Simulation summary

1. ZrHfC2 (P-6m2): GGA-PBEsol phonon resistivity ρph perpendicular to c at T = 300 K 14.28 μΩ cm, ρph(300 K) along c 10.50 μΩ cm, EPC constant λ 0.222, electronic mean free path at T = 300 K 19.16 nm
2. FeSi-type PtAl, at 5 GPa: LDA electronic density of states near the Fermi level (within about 0.2 eV) 0.197 states/eV per atom
3. tetragonal MoPd3 (I4/mmm): r²SCAN formation energy 0.0 eV/atom
4. tetragonal Ti4CN3 (P4/mmm): PW91 electronic density of states near the Fermi level (within about 0.2 eV) 0.401 states/eV per atom